Simulation summary

When Be vacancy in Cd3BeTe4 (P-43m) is calculated with r2SCAN+rVV10 with HSE06 band edges (remark: further charges may be stable), the unpaired-spin count for q = +2 is 0.00, the unpaired-spin count for q = -1 is 1 and the unpaired-spin count for q = -2 is 0.00.